First-principles data

When antipolar Pbca-Hf0.5Zr0.5O2 with 6.25% of the host cations replaced by erbium and 1.56% of the oxygen sites left vacant to compensate (epitaxially strained to the (001) plane of the polar phase at -2% biaxial strain, in its own lowest-energy orientation, single Hf15Zr15Er2O63 SQS) is calculated with r²SCAN (remark: not checked against measurements), the film energy relative to the polar orthorhombic phase (Pca2_1) film is -39.2 meV per formula unit.
We ran optB88-vdW on rev-vdW-DF2 geometries on an ordered monolayer of the thiol C8H18S (R-SH → RS* + ½ H2, R = octyl) on bare θ-TaN(0001), ending in Ta (3.84 molecules per square nanometre, with 2 in the computational cell) (remark: not checked against measurements; noisy by about 0.05 eV) and found that its bare-surface work function Φ_0 is 5.26 eV.
We ran ωB97X-D3(BJ) on the ligand-exchange pathway from SiH2I2 + SnCl4 to SiHClI2 + SnHCl3 in the gas phase and found that its entropy change of the reaction at 298 K and 1 bar is 16.6 J/(mol K) and its reaction zero-point energy change ΔE_ZPE is -1.6 kJ mol⁻¹.
When the reaction Si2H6* → 2 SiH3* on Rh(111) precovered with 2.5 Me-amd per nm² (1.57 nm² cell, Me-amd: N,N'-dimethylacetamidinate) is calculated with harmonic transition-state theory on r2SCAN+rVV10//rev-vdW-DF2 (remark: the same calculation in rev-vdW-DF2 missed its lab check on clean surfaces' barriers; a bond is so stretched that an adsorbate may be little more than its pieces; the path may rise further; only an estimate, as no saddle converged; the slab's lower magnetic state isn't used; further bonds break past the saddle), the log10 of the reverse rate coefficient in s⁻¹ per surface site at 300 °C, for unit coverages of the reacting species is -33.3.
We ran harmonic transition-state theory on r2SCAN+rVV10//rev-vdW-DF2 on the reaction Al(CH3)2* + RuCl4* → Al(CH3)2Cl* + RuCl3* on Al/Ru-terminated RuAl(110) (remark: the same calculation in rev-vdW-DF2 missed its lab check on barriers; the slab's lower magnetic state isn't used) and found that its log10 k_fwd (s⁻¹ per site, unit coverages) at 200 °C is 6.9, its log10 k_fwd (s⁻¹ per site, unit coverages) at 300 °C is 7.9, its log10 k_fwd (s⁻¹ per site, unit coverages) at 400 °C is 8.6 and its log10 of the reverse rate coefficient in s⁻¹ per surface site at 300 °C, for unit coverages of the reacting species is 11.0.
We ran ωB97X-D3(BJ) on the gas-phase reaction GeH3F + HF → GeH2F2 + H2 and found that its entropy change of the reaction at 298 K and 1 bar is -17.7 J/(mol K) and its reaction zero-point energy change ΔE_ZPE is -11.0 kJ mol⁻¹.
When anatase TiO2 (I41/amd) with Sb on 6.25% of the Ti sites (1.8×10²¹ cm⁻³) (periodic array of neutral dopants, at the undoped r2SCAN lattice, no spin-orbit coupling) is calculated with LAK on r2SCAN geometries (remark: not checked against measurements), the valence-band shift ΔE_v relative to the undoped crystal, aligned at the host cores is -0.132 eV, the spectral weight retained by the valence band edge is 98 %, the Sb character of the VBM is 0.3 %, the shift of the conduction band minimum on doping, referenced to the host atomic cores is 0.097 eV, the spectral weight P_Km(k) of the conduction band edge state is 90 % and the projection of the CBM state onto Sb is 0.1 %.
We ran rev-vdW-DF2 on the reaction Ir(hfac)(CO)2* → Ir(CF3C(O)CC(CF3)O)(CO)2* + H* on Ir(211) precovered with 5.5 CH3 per nm² (1.82 nm² cell, hfac: hexafluoroacetylacetonate) (remark: this method missed its lab check on clean surfaces' barriers) and found that its barrier height from the adsorbed reactant to the transition state is 0.77 eV, its transition-state energy referenced to the vapour-phase reactant is -1.88 eV and its coverage-induced shift of the transition-state energy from its clean-surface value, both relative to the gas phase is 0.75 eV.
We ran HSE06 ΔSCF on r2SCAN+rVV10 geometries on a C atom (bonded to 3 H and N; C-N 1.46 Å) of intact adsorbed Zr(NMe2)4 on clean m-HfO2(-111) (adsorbed at an areal density of 0.76/nm²) (remark: its lab check passed, but had no case like this) and found that its C 1s binding energy (referenced to the vacuum level of the adsorbate-free surface, calibrated to one measured line) is 290.90 eV.
When antipolar orthorhombic (Pbca) Hf0.75Zr0.25O2 with Gd on 12.5% of the cation sites and compensating vacancies on 3.12% of the O sites (stress-free, one quasi-random Hf21Zr7Gd4O62 cell) is calculated with r2SCAN+rVV10, the cell volume normalized per cation site is 34.11 Å³.
We ran B2GP-PLYP-D3(BJ)//ωB97X-D3(BJ) on the gas-phase dissociative ionization e⁻ + CoCp(py) → CoCp + pyridine⁺ + 2 e⁻ (py: pyridine) (remark: not checked against measurements) and found that its reaction threshold energy from thermochemistry at 0 K is 10.72 eV.
We ran HSE06 on interstitial F in amorphous Ga-Zn oxide (Ga:Zn = 1:2) (mean over sites) (remark: a learned potential made the glass; not checked against measurements; a lower hop is often missed; one hop doesn't show how mobile it is) and found that its lowest single-hop migration barrier of F, charge -1 is 0.88 eV.
When substitutional nickel on the hafnium site in CdI2-type HfS2 is calculated with HSE06 (remark: less sure for a partly filled d or f shell; a charge may not be stable; this method missed its lab check), the ε(0/−) − E_v is 0.50 eV, the E_c − ε(0/−) is 1.37 eV, the ε(−/2−) − E_v is 0.66 eV and the E_c − ε(−/2−) is 1.20 eV.
We ran r²SCAN on substitutional lithium on the aluminum site in Al7BN8 (Cm) (alloy with ordered site occupancy, 4b crystallographic site with 4 adjacent nitrogen atoms, 1.90 Å away on average) and found that its no. of unpaired e⁻ (charge +1) is 1 and its no. of unpaired e⁻ (charge 0) is 0.0.
When Ca-doped polar orthorhombic (Pca2_1) ZrO2 with Ca on 3.12% of cation sites, compensating vacancies on 1.56% and uncompensated vacancies on 3.12% of the O sites (zero external stress, single Zr31CaO61 SQS cell, concerted ferroelectric switching by O migration across the cation layers via Pbcm) is calculated with LDA (remark: the same calculation in r2SCAN+rVV10 missed its lab check; real films switch at far lower fields), the intrinsic coercive field for forward switching, from the steepest slope of the energy path is 13.3 MV/cm and the intrinsic E_c from the steepest slope of the path (backward) is 12.5 MV/cm.
We ran HSEsol on As on N's site next to Li on Ga's site in wurtzite GaN (P63mc) (in its lowest form at each charge) (remark: not checked against measurements) and found that its relaxation volume in charge state 0 is 8.9 Å³, its dE_f/dε for biaxial strain in the (001) plane, tension positive, q = 0 is -46 meV/%, its dE_f/dε for uniaxial stress ∥ [100] (ε > 0 in tension, q = 0, min. over orientations) is -97 meV/% and its dE_f/dε for uniaxial stress ∥ [100] (ε > 0 in tension, q = 0, max. over orientations) is 131 meV/%.